First-principles data

crystal, space group, theory, remark, εs, experiment
SeS2, P1, r2SCAN and r2SCAN+rVV10, -, 5.4, -
BaTb₂PdO₅, "P4/mbm, #127", r²SCAN, -, 22.7, -
Han purple (BaCuSi₂O₆), "I4/mmm, #139", r2SCAN and HSE06, has imaginary modes, 8.9, -
Mn6OF11, Cm, r2SCAN+U and HSE06, -, 8.1, -
Co2(TeO3)Cl2, P21/m, r2SCAN+U+rVV10 and HSE06, -, 9.8, -
dicesium plutonyl tetrachloride (Cs₂PuO₂Cl₄), "C2/m, #12", r2SCAN+rVV10 and HSE06, -, 5.2, -
La₃Ge₆N₁₁, "P4bm, #100", r²SCAN, -, 17.9, -
lithium iodate (LiIO₃), "Pna2₁, #33", r²SCAN, -, 6.5, LiIO3 (P63): static permittivity = 6.6 (for longitudinal-wave transducer element)
Zn2Si2As3P, C2, r²SCAN, -, 12.3, -
phosphorus nitride imide (PN₂H), "P2₁2₁2₁, #19", r²SCAN, -, 6.4, -
Hf2Se3S3, Pm, r2SCAN and r2SCAN+rVV10, -, 10.7, -
tetragonal Ruddlesden–Popper Ca₃Mn₂O₇, -, r2SCAN+U and PBEsol+U, -, 33.4, -